DFT results

compound & system & theory & theoretical bandgap energy (at the transition state) [eV] \\
\hline
wurtzite AlN with oxygen substituted on 6.25% of anion sites and a compensating cation-vacancy concentration of 2.08% of cation sites & (0001) film at +1% biaxial strain, Al47N45O3 cell, uniform polarization reversal through the layered hexagonal structure & HSE06 on r²SCAN+rVV10 geometries & 4.98 \\